Relaxed structures from a DFT study of interstitial O near the interface of amorphous HfO2 on amorphous InGaZn4O7

They can include metastable forms and reference structures, such as a clean host or a free molecule. Learned potentials proposed many of the starting structures, and made any amorphous part.

A periodic cell (Ga11Hf40In11O158Zn44, charge -1, net moment 1 μB), relaxed in r2SCAN:
264
Lattice="11 0 0 0 11 0 0 0 26.5684" pbc="T T T"
O 4.309 8.54 0.19
O 8.47 2.468 0.286
O 10.949 7.049 0.537
O 2.943 6.382 0.652
In 1.629 2.447 0.843
O 9.729 9.423 0.835
Zn 0.157 10.745 1.024
Zn 7.329 6.996 1.138
O 6.641 8.815 1.079
O 6.166 5.424 1.31
Zn 5.211 1.778 1.428
O 1.286 4.405 1.469
Zn 2.793 8.248 1.497
O 1.808 9.86 1.552
O 5.082 10.914 1.552
In 7.959 10.275 1.732
Ga 9.277 2.332 1.94
O 0.027 1.591 1.969
Zn 4.423 5.913 1.984
Zn 10.165 7.85 2.183
Zn 3.237 10.892 2.309
O 2.828 1.81 2.427
O 5.421 3.141 2.663
O 8.908 3.931 2.739
Zn 6.971 4.238 2.669
Zn 5.439 9.018 2.706
O 8.44 7.127 2.766
O 8.592 0.868 2.873
O 4.14 7.653 2.894
Zn 1.443 5.108 3.226
O 3.452 5.31 3.627
O 0.119 6.486 3.647
Zn 0.933 1.766 3.729
O 6.964 9.816 3.687
In 3.727 3.168 3.848
O 10.171 9.155 3.889
O 4.132 10.313 3.998
In 9.062 5.606 4.114
Zn 9.615 0.083 4.395
O 1.696 3.475 4.418
Zn 5.802 0.19 4.465
O 7.083 4.821 4.589
O 2.175 8.296 4.605
Zn 8.217 8.645 4.569
Ga 3.557 6.934 4.658
Ga 0.365 7.991 4.738
O 1.62 0.304 4.993
O 10.458 1.663 5.116
O 5.028 1.995 5.077
Ga 2.818 9.945 5.194
Zn 6.397 3.303 5.478
O 8.264 7.107 5.686
O 5.047 7.339 5.684
O 10.069 4.93 5.874
Zn 1.082 4.619 5.95
O 8.762 10.336 6.04
Zn 6.516 6.091 6.052
Zn 9.623 3.048 6.201
O 2.415 6.061 6.248
Ga 0.972 1.317 6.437
O 5.947 10.828 6.454
O 0.076 7.935 6.557
O 7.771 2.401 6.735
Zn 5.362 8.93 6.739
Zn 4.564 1.258 6.803
Ga 7.646 0.487 6.944
O 5.355 4.49 6.855
O 3.326 9.426 6.922
O 0.573 3.041 7.06
In 9.484 6.547 7.327
Zn 10.134 9.578 7.266
O 2.744 1.124 7.398
Zn 3.727 5.289 7.508
Zn 2.01 7.685 7.521
O 0.08 0.252 7.68
O 7.65 5.491 7.993
O 6.355 8.333 8.343
In 6.577 3.646 8.411
Ga 2.625 10.497 8.439
O 5.21 2.028 8.498
O 9.388 8.412 8.72
O 7.706 0.279 8.752
Zn 0.672 3.913 8.788
O 10.715 5.608 8.759
O 3.513 6.909 8.831
O 2.64 4.18 8.927
O 1.494 9.078 8.853
Zn 3.26 2.341 9.166
Ga 0.219 0.953 9.38
Zn 4.623 8.397 9.432
Zn 5.731 0.564 9.623
In 6.74 6.477 9.585
O 4.176 10.284 9.584
O 10.63 2.607 9.814
In 7.704 9.361 9.791
O 2.004 0.797 9.852
O 5.361 4.913 10.023
In 10.935 8.963 10.253
Zn 8.283 1.362 10.418
O 7.364 3.12 10.404
O 10.106 10.902 10.37
In 3.318 5.543 10.453
Ga 10.277 5.95 10.483
O 6.045 8.016 10.842
O 8.423 6.145 10.884
O 4.052 2.121 11.024
O 6.894 0.007 11.087
O 0.51 7.16 11.106
Zn 5.564 3.36 11.341
In 3.316 0.01 11.515
O 8.93 8.891 11.49
Zn 8.411 4.282 11.614
O 10.417 4.571 11.723
Zn 10.76 2.635 11.761
O 1.585 9.83 11.944
O 2.28 4.637 12.071
O 3.705 6.927 12.095
Zn 2.052 7.99 12.175
Zn 9.447 10.639 12.234
O 9.079 1.607 12.291
Zn 2.727 2.703 12.368
Zn 8.295 7.414 12.543
Ga 5.171 7.978 12.553
O 4.71 9.764 12.58
Zn 6.382 10.799 12.933
O 1.012 1.857 12.969
O 5.145 4.04 13.139
Zn 0.583 5.476 13.056
O 6.539 7.058 13.414
O 3.704 0.957 13.458
O 8.18 4.131 13.542
Zn 3.492 5.15 13.598
Zn 1.06 10.893 13.685
O 6.535 1.637 13.772
Ga 8.264 2.299 13.845
O 1.396 7.151 13.791
O 9.544 6.705 13.881
O 10.218 9.995 13.88
Zn 6.481 5.111 13.962
Zn 10.758 8.15 14.328
O 7.162 9.614 14.284
O 2.947 3.238 14.36
O 10.942 4.309 14.625
Zn 4.092 10.293 14.599
Hf 4.797 2.255 14.659
O 4.522 8.246 14.735
O 2.197 9.761 14.894
Hf 1.139 2.726 14.974
O 9.305 1.549 15.164
Hf 9.288 5.293 15.33
O 3.116 5.793 15.412
Hf 2.593 7.752 15.434
Hf 8.745 10.35 15.365
Hf 6.502 7.871 15.533
O 0.974 0.889 15.594
O 7.266 5.924 15.595
O 4.783 0.723 16.02
O 5.096 3.806 15.988
O 8.467 8.384 16.131
O 8.198 3.788 16.196
O 0.656 8.004 16.171
O 7.56 0.469 16.562
O 10.247 10.048 16.636
O 1.882 3.324 16.787
Hf 1.317 10.308 16.86
O 5.376 6.593 17.015
O 5.875 9.127 17.018
Hf 3.4 4.666 17.087
O 9.844 6.083 17.098
Hf 8.749 2.106 17.191
O 2.918 8.805 17.208
Hf 6.6 4.707 17.341
Hf 10.098 8.087 17.469
Hf 5.866 0.098 17.677
O 10.309 3.559 17.914
O 1.946 0.734 18.07
O 7.186 2.807 18.244
Hf 4.481 7.944 18.212
O 10.141 1.085 18.317
O 2.98 6.247 18.299
Hf 0.909 2.34 18.498
O 4.877 4.261 18.462
O 7.702 5.752 18.673
O 0.326 9.446 18.663
O 7.494 0.262 19.047
O 8.77 8.679 18.962
O 4.766 9.888 19
Hf 9.586 5.122 19.108
O 5.093 1.486 19.216
O 2.302 3.82 19.212
O 0.318 6.901 19.325
Hf 9.389 10.634 19.57
O 5.68 7.449 19.856
Hf 4.181 3.234 20.054
O 8.749 3.551 20.124
Hf 1.862 5.695 20.07
Hf 7.23 2.001 20.299
Hf 7.679 7.758 20.372
Hf 1.07 8.775 20.38
O 0.628 2.006 20.503
O 2.411 10.323 20.529
O 2.796 7.605 20.586
Hf 4.378 10.983 20.579
O 10.94 4.698 20.702
O 8.998 1.086 20.883
O 8.951 6.38 20.906
O 5.903 3.451 21.029
O 3.593 5.017 21.144
O 10.897 10.355 21.08
O 3.334 1.677 21.175
O 8.364 9.558 21.354
O 6.17 0.564 21.488
Hf 9.97 2.769 21.549
Hf 4.704 7.451 21.685
Hf 1.579 0.712 21.784
O 4.708 9.495 21.963
O 10.93 8 22.065
O 6.706 8.052 22.211
O 1.421 5.966 22.273
O 7.97 2.739 22.392
Hf 10.236 5.905 22.43
O 5.755 5.914 22.623
Hf 6.614 10.128 22.821
Hf 6.588 4.092 22.884
Hf 9.833 9.983 22.888
O 10.87 1.164 22.956
O 1.817 3.321 22.971
O 1.712 9.706 22.976
Hf 3.046 4.757 23.109
O 10.347 3.958 23.183
O 3.546 7.205 23.345
O 8.306 5.545 23.426
Hf 1.507 7.712 23.456
O 4.659 3.47 23.562
O 8.271 0.023 23.682
O 2.391 1.01 23.738
O 8.767 8.385 23.85
Hf 7.101 7.098 24.114
O 5.81 0.628 24.303
Hf 0.662 2.497 24.439
O 10.93 6.716 24.444
O 5.984 8.873 24.551
Hf 4.104 1.855 24.738
O 10.825 9.647 24.707
O 7.198 3.564 24.824
O 9.608 2.001 24.941
Zn 9.153 4.113 24.854
O 2.436 5.645 24.859
Hf 1.866 10.416 24.953
Hf 7.672 1.487 25.111
O 5.591 6.097 25.252
O 2.16 8.399 25.267
Hf 3.88 7.111 25.48
O 2.498 2.886 25.587
Hf 9.847 8.094 25.646
O 3.683 0.003 25.716
O 10.998 4.034 25.711
O 8.175 7 25.928
O 0.865 0.859 26.021
Zn 6.02 4.377 26.211
Hf 5.494 10.061 26.184
O 5.229 2.554 26.263
Hf 1.087 5.576 26.417
O 7.284 0.087 26.469

A periodic cell (Ga11Hf40In11O158Zn44), relaxed in r2SCAN:
264
Lattice="11 0 0 0 11 0 0 0 26.5684" pbc="T T T"
O 8.92 2.544 0
O 4.338 8.591 0.175
O 10.954 7.067 0.545
O 2.954 6.418 0.669
O 9.736 9.456 0.802
In 1.747 2.441 0.852
O 6.727 8.864 0.954
Zn 0.199 10.738 1.021
Zn 7.356 7.018 1.108
O 6.181 5.456 1.312
Zn 5.137 1.794 1.422
O 1.321 4.392 1.468
Zn 2.838 8.273 1.52
O 5.125 10.903 1.526
O 1.834 9.867 1.586
In 7.962 10.383 1.617
Ga 9.446 2.372 1.886
O 0.153 1.599 1.983
Zn 4.452 5.947 1.987
Zn 10.175 7.904 2.177
Zn 3.276 10.88 2.327
O 3.01 1.829 2.362
O 8.945 3.981 2.546
Zn 7.003 4.253 2.648
Zn 5.503 9.058 2.618
O 5.498 3.125 2.676
O 8.453 7.145 2.746
O 8.677 0.932 2.756
O 4.216 7.689 2.886
Zn 1.487 5.12 3.22
O 3.488 5.335 3.618
O 0.149 6.489 3.627
O 7.029 9.871 3.602
Zn 0.956 1.779 3.769
In 3.795 3.193 3.854
O 10.207 9.163 3.86
O 4.166 10.324 4.002
In 9.109 5.613 4.075
Zn 9.614 0.089 4.351
O 1.755 3.472 4.395
Zn 5.839 0.186 4.455
Zn 8.227 8.632 4.491
O 7.171 4.787 4.57
O 2.21 8.301 4.578
Ga 3.603 6.954 4.653
Ga 0.398 7.995 4.72
O 1.645 0.311 4.986
O 10.46 1.663 5.096
O 5.062 1.992 5.079
Ga 2.848 9.95 5.19
Zn 6.443 3.288 5.47
O 8.299 7.112 5.644
O 5.094 7.331 5.679
O 10.102 4.925 5.838
Zn 1.116 4.618 5.939
Zn 6.564 6.075 6.037
O 8.778 10.348 6.003
Zn 9.645 3.049 6.205
O 2.444 6.062 6.235
Ga 0.991 1.307 6.443
O 5.973 10.821 6.439
O 0.101 7.937 6.536
O 7.8 2.399 6.739
Zn 5.392 8.926 6.732
Zn 4.585 1.25 6.798
O 5.38 4.482 6.827
Ga 7.671 0.483 6.938
O 3.348 9.418 6.913
O 0.594 3.038 7.04
Zn 10.139 9.576 7.233
In 9.503 6.548 7.302
O 2.76 1.112 7.393
Zn 3.755 5.286 7.499
Zn 2.03 7.678 7.513
O 0.081 0.249 7.673
O 7.659 5.496 7.965
O 6.371 8.329 8.341
In 6.59 3.641 8.403
Ga 2.643 10.487 8.435
O 5.221 2.024 8.494
O 7.717 0.274 8.747
O 10.71 5.592 8.746
O 9.4 8.412 8.693
Zn 0.685 3.906 8.776
O 3.527 6.897 8.824
O 1.51 9.069 8.843
O 2.651 4.174 8.916
Zn 3.27 2.335 9.165
Ga 0.226 0.942 9.378
Zn 4.631 8.388 9.42
Zn 5.739 0.558 9.619
In 6.749 6.469 9.571
O 4.188 10.275 9.582
O 2.012 0.785 9.844
O 10.652 2.602 9.811
In 7.715 9.355 9.779
O 5.368 4.906 10.014
In 10.938 8.951 10.228
Zn 8.284 1.357 10.417
O 7.369 3.117 10.404
In 3.318 5.529 10.45
O 10.112 10.891 10.365
Ga 10.278 5.935 10.473
O 6.046 8.002 10.835
O 8.424 6.132 10.876
O 4.052 2.114 11.024
O 0.513 7.149 11.085
O 6.9 10.996 11.085
Zn 5.563 3.354 11.336
In 3.314 0.001 11.507
O 8.931 8.875 11.479
Zn 8.412 4.274 11.623
O 10.416 4.564 11.727
Zn 10.768 2.628 11.758
O 1.583 9.827 11.949
O 2.283 4.617 12.08
O 3.695 6.913 12.095
Zn 2.04 7.981 12.165
Zn 9.443 10.625 12.221
O 9.085 1.601 12.29
Zn 2.736 2.687 12.389
Zn 8.283 7.401 12.53
Ga 5.165 7.966 12.529
O 4.699 9.752 12.585
Zn 6.374 10.788 12.927
O 1.009 1.858 12.989
O 5.137 4.022 13.147
Zn 0.577 5.457 13.062
O 6.522 7.049 13.414
O 3.705 0.962 13.453
O 8.175 4.122 13.558
Zn 3.489 5.147 13.597
Zn 1.043 10.89 13.684
O 6.537 1.621 13.779
Ga 8.265 2.287 13.842
O 1.372 7.143 13.782
O 9.517 6.697 13.888
O 10.195 9.995 13.882
Zn 6.473 5.102 13.961
Zn 10.732 8.145 14.315
O 7.139 9.603 14.292
O 2.948 3.232 14.412
O 10.93 4.306 14.65
Zn 4.065 10.28 14.587
Hf 4.8 2.246 14.664
O 4.494 8.24 14.755
O 2.167 9.759 14.903
Hf 1.13 2.721 14.992
O 9.296 1.549 15.179
Hf 9.269 5.29 15.34
O 3.105 5.789 15.414
Hf 2.557 7.747 15.423
Hf 8.723 10.346 15.364
Hf 6.477 7.864 15.522
O 0.962 0.888 15.616
O 7.241 5.916 15.606
O 4.754 0.707 16.021
O 5.107 3.79 16.017
O 8.443 8.375 16.128
O 8.192 3.792 16.238
O 0.618 7.978 16.165
O 7.521 0.478 16.55
O 10.221 10.037 16.637
O 1.823 3.34 16.835
Hf 1.283 10.303 16.873
O 5.351 6.567 17.028
O 5.851 9.105 17.026
Hf 3.386 4.65 17.074
O 9.795 6.054 17.136
Hf 8.725 2.086 17.201
O 2.869 8.784 17.212
Hf 6.581 4.728 17.363
Hf 10.061 8.063 17.459
Hf 5.827 0.068 17.661
O 1.905 0.721 18.105
O 10.233 3.537 18.076
Hf 4.436 7.927 18.203
O 10.12 1.059 18.32
O 7.222 2.847 18.312
O 2.948 6.213 18.304
Hf 0.881 2.331 18.547
O 4.858 4.253 18.483
O 7.657 5.809 18.748
O 0.284 9.414 18.676
O 8.73 8.677 18.945
O 7.468 0.255 19.019
O 4.709 9.882 18.985
O 5.078 1.49 19.22
Hf 9.533 5.115 19.195
O 2.273 3.789 19.284
O 0.281 6.853 19.362
Hf 9.351 10.615 19.574
O 5.62 7.425 19.841
Hf 4.164 3.237 20.081
Hf 1.843 5.687 20.076
Hf 7.175 1.968 20.273
Hf 7.636 7.701 20.308
O 8.598 3.637 20.389
Hf 1.04 8.77 20.391
O 2.366 10.323 20.545
O 0.561 2.005 20.561
O 2.762 7.602 20.574
Hf 4.332 10.971 20.569
O 10.893 4.667 20.776
O 8.94 1.111 20.866
O 8.959 6.414 20.931
O 5.892 3.4 21.094
O 10.856 10.363 21.093
O 3.296 1.671 21.178
O 3.6 5.048 21.164
O 8.328 9.542 21.335
O 6.143 0.527 21.447
Hf 9.916 2.737 21.626
Hf 4.673 7.413 21.671
Hf 1.54 0.711 21.811
O 4.692 9.465 21.932
O 10.904 8.001 22.084
O 6.689 8.003 22.169
O 1.405 5.975 22.284
Hf 10.23 5.888 22.434
O 7.918 2.556 22.726
O 5.731 5.899 22.658
Hf 6.615 10.065 22.734
Hf 6.589 4.082 22.909
Hf 9.833 9.921 22.891
O 10.822 1.181 23.047
O 1.794 3.359 23.005
O 1.675 9.717 22.974
Hf 3.04 4.791 23.133
O 10.279 3.915 23.276
O 3.526 7.214 23.348
O 8.283 5.536 23.399
Hf 1.487 7.719 23.475
O 4.662 3.506 23.585
O 8.264 10.979 23.637
O 2.375 1.025 23.732
O 8.746 8.365 23.858
Hf 7.069 7.091 24.103
O 5.771 0.662 24.23
Hf 0.632 2.559 24.471
O 10.914 6.714 24.45
O 6.009 8.899 24.513
Hf 4.066 1.881 24.718
O 10.822 9.622 24.709
Hf 7.614 1.531 24.828
O 7.204 3.63 24.919
O 2.419 5.68 24.875
Hf 1.862 10.434 24.949
Zn 9.109 4.362 24.954
O 5.574 6.136 25.266
O 2.161 8.425 25.272
O 9.587 1.851 25.426
Hf 3.866 7.153 25.496
O 2.45 2.943 25.552
O 3.688 0.031 25.7
O 10.955 4.096 25.715
Hf 9.834 8.081 25.653
O 8.211 6.881 25.894
O 0.918 0.865 26.044
Hf 5.518 10.122 26.13
Zn 5.935 4.41 26.232
O 5.101 2.622 26.274
O 7.244 0.302 26.398
Hf 1.093 5.589 26.445

A periodic cell (Ga11Hf40In11O158Zn44, charge -2), relaxed in r2SCAN:
264
Lattice="11 0 0 0 11 0 0 0 26.5684" pbc="T T T"
O 4.307 8.57 0.169
O 10.941 7.066 0.531
O 2.94 6.409 0.622
O 7.808 2.254 0.677
In 1.566 2.479 0.816
O 9.757 9.414 0.911
Zn 0.165 10.762 1.058
Zn 7.321 6.997 1.155
O 6.584 8.791 1.168
Zn 5.919 1.906 1.313
O 6.139 5.439 1.321
O 1.294 4.439 1.444
O 5.281 0.094 1.485
Zn 2.801 8.294 1.486
O 1.891 9.95 1.482
In 7.936 10.256 1.752
O 10.9 1.632 1.916
Ga 9.105 2.284 2.012
Zn 4.379 5.907 1.952
Zn 3.414 0.016 2.107
Zn 10.161 7.834 2.196
O 2.668 1.792 2.445
Zn 6.965 4.309 2.688
O 5.517 3.073 2.757
O 8.907 3.941 2.751
O 8.445 7.102 2.778
Zn 5.455 8.928 2.812
O 4.099 7.625 2.892
O 8.566 0.788 2.991
Zn 1.446 5.082 3.219
O 3.464 5.27 3.609
Zn 0.916 1.753 3.675
O 0.133 6.47 3.656
O 6.95 9.768 3.745
In 3.726 3.106 3.753
O 10.19 9.129 3.928
O 4.15 10.318 3.883
In 9.082 5.595 4.126
Zn 9.668 0.04 4.434
Zn 5.802 0.212 4.426
O 1.698 3.461 4.408
O 7.108 4.823 4.626
O 2.188 8.28 4.607
Zn 8.237 8.652 4.621
Ga 3.553 6.89 4.654
Ga 0.386 7.965 4.753
O 1.631 0.294 4.979
O 10.48 1.652 5.114
O 4.988 1.972 5.088
Ga 2.848 9.949 5.106
Zn 6.354 3.291 5.425
O 8.284 7.099 5.711
O 5.057 7.331 5.658
Zn 1.101 4.59 5.933
O 10.086 4.915 5.886
Zn 6.527 6.088 6.057
O 8.784 10.31 6.073
Zn 9.627 3.033 6.189
O 2.434 6.044 6.235
Ga 0.993 1.312 6.416
O 5.957 10.818 6.437
O 0.103 7.91 6.574
O 7.769 2.388 6.718
Zn 5.369 8.925 6.713
Zn 4.571 1.234 6.808
Ga 7.65 0.474 6.934
O 5.368 4.487 6.858
O 3.341 9.448 6.871
O 0.584 3.027 7.062
In 9.504 6.528 7.335
Zn 10.167 9.56 7.281
O 2.751 1.133 7.404
Zn 3.736 5.271 7.503
Zn 2.034 7.687 7.497
O 0.108 0.241 7.673
O 7.673 5.472 8.006
O 6.366 8.322 8.327
In 6.602 3.623 8.383
Ga 2.636 10.494 8.411
O 5.221 2.019 8.499
O 7.71 0.27 8.748
O 9.411 8.4 8.733
Zn 0.681 3.904 8.782
O 10.731 5.598 8.769
O 3.524 6.905 8.816
O 1.518 9.072 8.842
O 2.649 4.176 8.927
Zn 3.27 2.335 9.159
Ga 0.232 0.949 9.37
Zn 4.636 8.393 9.412
Zn 5.744 0.55 9.615
In 6.746 6.464 9.579
O 4.184 10.278 9.567
O 10.635 2.599 9.81
In 7.719 9.349 9.784
O 2.013 0.788 9.852
O 5.365 4.91 10.025
In 10.963 8.967 10.256
Zn 8.29 1.352 10.415
O 7.371 3.112 10.393
In 3.326 5.544 10.448
O 10.118 10.9 10.367
Ga 10.284 5.95 10.487
O 6.055 8.012 10.828
O 8.431 6.143 10.884
O 4.055 2.119 11.022
O 0.52 7.157 11.107
O 6.904 10.999 11.085
Zn 5.569 3.358 11.331
In 3.322 0.006 11.505
O 8.94 8.889 11.49
Zn 8.417 4.274 11.601
O 10.424 4.565 11.72
Zn 10.76 2.628 11.757
O 1.589 9.822 11.934
O 2.286 4.64 12.065
O 3.716 6.929 12.086
Zn 2.063 7.985 12.181
Zn 9.451 10.633 12.236
O 9.081 1.6 12.292
Zn 2.725 2.701 12.356
Zn 8.308 7.413 12.541
Ga 5.183 7.978 12.541
O 4.719 9.762 12.566
Zn 6.388 10.799 12.934
O 1.016 1.846 12.958
O 5.15 4.041 13.133
Zn 0.588 5.473 13.055
O 6.551 7.064 13.406
O 3.712 0.946 13.455
O 8.18 4.125 13.527
Zn 3.493 5.139 13.604
Zn 1.065 10.886 13.682
O 6.536 1.638 13.772
Ga 8.266 2.296 13.848
O 1.405 7.145 13.792
Zn 6.486 5.116 13.948
O 9.556 6.699 13.874
O 10.224 9.987 13.882
O 2.945 3.228 14.338
Zn 10.767 8.143 14.342
O 7.172 9.62 14.287
O 10.942 4.3 14.613
Zn 4.099 10.29 14.598
Hf 4.795 2.255 14.658
O 4.533 8.249 14.73
O 2.204 9.751 14.883
Hf 1.139 2.719 14.971
O 9.31 1.545 15.164
Hf 9.288 5.285 15.32
O 3.114 5.787 15.416
Hf 2.607 7.748 15.436
Hf 8.757 10.341 15.379
Hf 6.513 7.876 15.538
O 0.981 0.878 15.583
O 7.266 5.923 15.582
O 4.79 0.726 16.019
O 5.076 3.805 15.987
O 8.476 8.38 16.133
O 8.187 3.779 16.174
O 0.673 7.993 16.173
O 7.574 0.46 16.577
O 10.265 10.034 16.641
O 1.893 3.313 16.768
Hf 1.331 10.302 16.86
O 5.383 6.606 17.008
O 5.886 9.135 17.024
Hf 3.389 4.671 17.108
O 9.847 6.08 17.073
Hf 8.749 2.114 17.194
O 2.938 8.814 17.197
Hf 6.596 4.702 17.329
Hf 10.126 8.073 17.492
Hf 5.869 0.112 17.691
O 10.318 3.561 17.871
O 1.949 0.736 18.061
O 7.166 2.801 18.223
Hf 4.498 7.955 18.214
O 10.135 1.082 18.314
O 2.986 6.271 18.308
Hf 0.903 2.338 18.49
O 4.878 4.277 18.463
O 7.711 5.734 18.642
O 0.367 9.43 18.66
O 8.782 8.685 18.964
O 4.758 9.905 19.002
O 7.477 0.269 19.068
Hf 9.595 5.13 19.087
O 5.093 1.498 19.22
O 2.296 3.847 19.175
O 0.28 6.875 19.273
Hf 9.375 10.645 19.587
O 5.684 7.465 19.863
Hf 4.17 3.248 20.057
O 8.774 3.532 20.062
Hf 1.836 5.705 20.076
Hf 7.221 2.027 20.309
Hf 7.681 7.788 20.393
Hf 1.083 8.817 20.405
O 0.624 2.013 20.481
Hf 4.38 0.002 20.592
O 2.772 7.599 20.618
O 2.413 10.352 20.564
O 10.934 4.709 20.688
O 8.984 1.103 20.89
O 8.923 6.376 20.912
O 5.884 3.474 21.029
O 10.888 10.373 21.071
O 3.335 1.703 21.165
O 3.54 4.975 21.177
O 8.363 9.573 21.348
O 6.154 0.603 21.525
Hf 9.973 2.789 21.532
Hf 4.707 7.458 21.707
Hf 1.582 0.763 21.822
O 10.938 7.989 22.038
O 4.714 9.509 21.955
O 6.707 8.077 22.223
O 7.96 2.814 22.339
O 1.396 5.94 22.286
Hf 10.205 5.93 22.448
O 5.775 5.925 22.614
O 10.848 1.143 22.94
O 1.704 3.204 22.887
Hf 6.54 4.085 22.916
Hf 9.846 10.019 22.9
Hf 6.612 10.155 22.852
O 1.651 9.707 22.987
Hf 2.918 4.638 23.112
O 10.316 3.982 23.16
O 3.556 7.282 23.354
Hf 1.513 7.706 23.449
O 8.292 5.552 23.473
O 8.275 0.053 23.642
O 4.598 3.454 23.555
O 2.419 0.973 23.752
O 8.777 8.397 23.842
Hf 7.102 7.126 24.124
O 5.823 0.663 24.416
O 10.914 6.752 24.439
Hf 0.535 2.468 24.471
O 5.968 8.889 24.54
O 10.79 9.707 24.745
Hf 4.085 1.872 24.831
Zn 9.113 4.116 24.81
O 2.421 5.672 24.813
O 7.151 3.522 24.858
O 9.574 2.091 25.035
Hf 1.865 10.421 24.98
Hf 7.758 1.46 25.197
O 5.596 6.121 25.25
O 2.125 8.397 25.273
O 2.381 2.931 25.519
Hf 3.881 7.136 25.46
O 10.95 4.105 25.699
Hf 9.839 8.14 25.664
O 3.673 0.018 25.774
O 8.154 7.071 25.949
O 0.84 0.869 26.018
Zn 5.968 4.402 26.208
Hf 5.53 10.078 26.209
O 7.481 10.814 26.329
O 4.989 2.719 26.364
Hf 1.075 5.605 26.386
